First-principles data

Formula	Symmetry	observed	Theory	r2SCAN electronic dielectric constant
K3TaNb2B6O18	Pmn21	-	r2SCAN	3.11
rhombohedral aluminum rhodium oxide AlRhO$_3$	#160	-	r2SCAN	5.70
orthorhombic niobium molybdenum oxide Nb$_2$MoO$_8$	#35	-	r2SCAN	6.36
Sc10TaNb9O40	P2	-	r2SCAN	4.95
BeAl2SiN4	Pc	-	r2SCAN	4.23
AlF3	P6322	-	r2SCAN	2.04
PbSb2O6-type CaSb$_2$O$_6$	-	-	r2SCAN	3.36
diaspore-type GaO$_2$H	-	-	r2SCAN	3.50
WZ AlAs	-	AlAs (zincblende, F-43m): electronic permittivity 8.16	r2SCAN	8.18
InSnSbO6	P42nm	-	r2SCAN	4.14
monoclinic AlCuSi$_2$As$_4$	#7	-	r2SCAN	11.72
cubic magnesium beryllium sulfide Mg$_3$BeS$_4$	#215	-	r2SCAN	4.05